Computed values

substitutional F_O at the 180° domain boundary on (100) in tetragonal BaTiO3, a and b fixed to the SrTiO3 lattice, q = +1, defect site (0.5, 0.5, 0) in the paraelectric reference cell, 65 Å² of wall per defect, wall kept planar as it moves by PBEsol on r2SCAN+rVV10 geometries (remark: not checked against measurements; the defect partly reverses its neighbours; uncorrected for its images' field, which can attract the wall) => easier-direction activation barrier for a domain-wall step across the defect 0.165 eV, barrier to the wall stepping through the defect in the less favourable direction 0.165 eV, overall migration barrier of the domain wall past the defect in the easier direction 0.367 eV, overall barrier to wall passage through the defect, higher-barrier direction 0.368 eV
W in place of Hf at the 180° domain wall on (100) in polar orthorhombic (Pca21) HfO2, with the tetragonal pattern reversed and the polar layers in register, charge +2, defect at (0, 0, 0) of the non-polar parent's cell, one defect per 51 Å² of wall, wall moving with oxygen crossing the cation plane by HSE06 on r2SCAN+rVV10 geometries (remark: not checked against measurements; uncorrected for its images' field, which can attract the wall) => easier-direction activation barrier for a domain-wall step across the defect 0.202 eV, barrier to the wall stepping through the defect in the less favourable direction 0.287 eV, overall migration barrier of the domain wall past the defect in the easier direction 0.261 eV, overall barrier to wall passage through the defect, higher-barrier direction 0.287 eV
Al in place of Hf at the 180° domain wall on (010) in polar orthorhombic (Pca21) HfO2, with the tetragonal pattern kept and the polar layers in register, at +1% biaxial strain across the polar axis, charge -1, defect at (0, 0, 0) of the non-polar parent's cell, one defect per 53 Å² of wall, wall moving with oxygen staying in its cation tetrahedron by LDA on r2SCAN+rVV10 geometries (remark: not checked against measurements; uncorrected for its images' field, which can attract the wall; may be far too low, as this method favours a form midway through the step) => easier-direction activation barrier for a domain-wall step across the defect 0.126 eV, barrier to the wall stepping through the defect in the less favourable direction 0.300 eV